According to r2SCAN, V_O–F complex near the a-SiO$_2$/a-InGaZnO$_4$ interface, model 2 (at a depth of 0.4 Å in amorphous SiO$_2$ from interface 1) (remark: one site in one model; includes a wider rearrangement of the stack; not checked against measurements) has an E$_b$(F) referenced to F interstitial 5.4 Å inside a-SiO$_2$, bound > 0, E$_F$ = E$_V$ of a-InGaZnO$_4$ of 4.40 eV, a binding energy (positive if bound) relative to interstitial F 5.4 Å into the amorphous SiO$_2$, Fermi level at mid-gap of amorphous InGaZnO$_4$ of 5.13 eV and an E$_b$(F) referenced to F interstitial 5.4 Å inside a-SiO$_2$, bound > 0, E$_F$ = E$_C$ of a-InGaZnO$_4$ of 4.03 eV.